Computed values

trigonal PdAuIn2(10-10) surface (space group P-3m1), thickness t = 7.3 Å by r²SCAN+SOC => density of electronic states g(E) within roughly 0.2 eV on either side of the Fermi level 0.446 states/eV per atom
monoclinic YS2(001) surface (space group P2_1/c), thickness t = 11.6 Å by DFT-r2SCAN => electron affinity χ 3.97 eV
pilsenite (Bi4Te3), substitutional silver on the bismuth site (6-fold site), 1 out of 16 by DFT-HSE06 => calculated energy of the lowest unoccupied state relative to the highest occupied state 0.000 eV
tetragonal PtCu2(001) surface (space group I4_1/amd), thickness t = 16.7 Å by DFT-PBEsol => specific surface energy 2.05 J/m^2
tetragonal LaRu2AlInB (space group P4mm) by OFR2 => density of electronic states g(E) within roughly 0.4 eV on either side of the Fermi level 0.395 states/eV per atom
rhombohedral LiCa3SbO6 (space group R-3c), substitutional germanium on the antimony site, 1 out of 4 by DFT-PBEsol => energy of substitution 0.96 eV
orthorhombic TaMoCo5Al (space group Amm2) by DFT-r2SCAN => V/N 11.9 Å3/atom
hexagonal TiBiSe2(11-20) surface (space group P-6m2), thickness t = 7.0 Å by DFT-r2SCAN => WF 4.33 eV